DFT results

Within transition-state theory on optB88-vdW//r2SCAN+rVV10 (no better than guessing on published processes), the initial uptake of RuO4 after the inhibitor 1,3-dimethylimidazol-2-ylidene (100 Pa; a full layer wherever it stays) on bare TiN(100) vs. a-SiO2, σ(OH) = 4.1 nm⁻² (precursor at 10 Pa) (remark: r2SCAN+rVV10 missed its lab check on sticking probabilities; first steps on ideal surfaces, not a film's selectivity; one patch of a glass that a learned potential made; the slab has a lower form; this approach missed its lab check on selectivity; uptake on SiO2 may be too high; uptake on TiN(100) is rough) is found to have a log₁₀(r(TiN(100))/r(SiO2)), T = 150 °C of 9.3, a log₁₀(r(TiN(100))/r(SiO2)), T = 250 °C of 8.2 and a log₁₀(r(TiN(100))/r(SiO2)), T = 350 °C of 7.5.